Computed values

Task: estimate the a dielectric-dependent hybrid with spin–orbit coupling result for the PbHfO3/LaScO3 heterojunction (substrate: BaHf0.75Ti0.25O3(001)) (remark: this method failed a lab check: barrier for electrons).
Answer: CBO (LaScO3 relative to PbHfO3) 1.981 eV

Task: estimate the r²SCAN with hybrid band edges result for amorphous Ta0.6Zr0.4O2.3 on GaN (remark: a learned potential made the glass).
Answer: hole injection barrier 1.033 eV